Calculated properties

compound	space group	theory	E_form [eV/atom]
monoclinic ordered Hf0.4Zr0.6O2	C2/m	PBE	-3.42